We ran r2SCAN+rVV10 with HSE06 band edges on an orthorhombic PdSe₂(001)/cubic AlSb(110) junction and found that its VBM of PdSe₂ relative to AlSb is 0.252 eV.
When cubic LaS(100)/cubic PtP₂(100) is calculated with r2SCAN+rVV10 (remark: this method failed a lab check: work of separation), the separation work is 2.54 J/m2.